Computed values

Q: What does PET-OMAD-S+D3(BJ) (machine-learned potential) give for a neutral Al interstitial (Alᵢ) in In₅AlAs₆ (Cm) (36-atom supercell, referenced to the pure elements)?
A: The formation energy is 1.80 eV.

Task: estimate the DFT-PBEsol result for Zn₄Te₃Se (P-43m).
Answer: bulk modulus 53 GPa

Task: estimate the DFT-PBEsol result for a GaAlNP(11-20) slab (P3m1) (d_slab = 6.9 Å).
Answer: mean distance to the nearest neighbour 1.980 Å, distance between the film's outermost nuclei 6.384 Å and shortest distance between two atoms 1.825 Å

Q: What does DFT-PBE give for a B1 hafnium nitride(0 0 1) slab (d_slab = 11.2 Å)?
A: The density of states within about 0.2 eV of the Fermi level is 0.312 states/eV per atom.

Task: estimate the DFT-PBE result for a Mg₃Zn₂HgO₆(1 0 0) slab (C2) (d_slab = 14.7 Å).
Answer: ionization energy 5.94 eV

Q: What does HSEsol give for Ga₃SbAs₂ (P3m1)?
A: The calculated gap between filled and empty levels is 0.029 eV.

Q: What does DFT-PBEsol give for a neutral Sr vacancy (17-fold site) in Sr3Zn4Sb4 (C2/m) (33-atom cell, from the pure elements)?
A: The formation energy is 1.95 eV.

Task: estimate the DFT-PBEsol result for calcium bromide chloride (CaBrCl) (P2/m).
Answer: calculated smallest direct gap 4.721 eV

Q: What does DFT-PBEsol give for the (100) surface of Ta2W (Fmmm) (8.1 Å film)?
A: The density of states within about 0.2 eV of the Fermi level is 0.933 states/eV per atom.

Task: estimate the vdW-DF-cx result for a neutral O interstitial defect (Oᵢ) in NaCl-type tin selenide (in the tin-rich limit, using a cell of 32 atoms) (remark: doubtful: it includes the strain energy of another functional's geometry).
Answer: formation energy -0.75 eV

Q: What does MACE-MPA-0 (machine-learned potential) give for CoNi₂Si₃Ge₃ (Imm2)?
A: The bulk modulus is 138 GPa.

Q: What does HSE06@PBE give for In₃AlGa₂N₆ (P31m)?
A: The calculated widest gap near the Fermi level is 1.756 eV and the calculated gap between filled and empty levels is 1.756 eV.

Q: What does DFT-r2SCAN give for a Cl dopant on a Se site (Cl_Se) in Cd₄S₂TeSe (Pmm2) (1-in-4 replacement)?
A: The lattice constant a is 4.344 Å, the lattice constant b is 8.659 Å, the lattice constant c is 6.141 Å, the mean distance from the doped site to its 4 nearest neighbours is 2.802 Å and the change in volume per atom is 1.158 %.

Task: estimate the SevenNet-l3i5 (machine-learned potential) result for a neutral Al-on-C antisite in Ti2AlC MAX phase (P63/mmc) (32-atom cell, from the pure elements).
Answer: formation energy 4.93 eV

Task: estimate the Stillinger-Weber (force field) result for Hg8SeS3Te4 (P3m1).
Answer: shear modulus (Hill average) 16.03 GPa, Young's modulus (Hill average) 43.41 GPa, elastic constant C11 68.82 GPa, elastic constant C12 39.37 GPa, elastic constant C13 37.47 GPa and elastic constant C33 80.04 GPa

Task: estimate the DFT-r2SCAN result for TaWN₂ (Imm2).
Answer: density of states within about 0.4 eV of the Fermi level 0.355 states/eV per atom

Task: estimate the DFT-r2SCAN result for the (100) surface of FeNiB2 (Pmn21) (9.2 Å film) (remark: doubtful: it includes the strain energy of another functional's geometry).
Answer: surface energy 3.23 J/m²

Q: What does DFT-r2SCAN give for Pb3Sn2SSe4 (R3m) (remark: doubtful: the gap is so narrow that the bands may be inverted)?
A: The hole mass (harmonic mean over directions) is 0.088 m_e.

Task: estimate the DFT-PBE result for a Sr₂AgAuBi₂(11-20) slab (P-6m2) (d_slab = 4.9 Å).
Answer: surface energy 0.52 J/m²

Q: What does DFT-PBEsol give for a neutral Sn-on-Mg antisite in a sheet of Mg2SnBr6 (27-atom cell)?
A: The ionization energy is 6.31 eV.

Q: What does DFT (LDA) give for a 2D sheet of WPI (P6₃mc) (2-layer-thick film)?
A: The density of states within about 0.2 eV of the Fermi level is 0.494 states/eV per atom.

Q: What does rev-vdW-DF2 give for the (100) surface of HfZr2N3 (C2/m) (20.6 Å film) (remark: doubtful: it includes the strain energy of another functional's geometry)?
A: The surface energy is 1.80 J/m².

Task: estimate the PET-OMAD-S (machine-learned potential) result for Ga₂PAs (Pmn2₁).
Answer: elastic Debye temperature 347.4 K

Q: What does HSEsol give for the (100) surface of LiAgF2 (Pmn21) (9.4 Å film)?
A: The calculated band gap is 2.77 eV.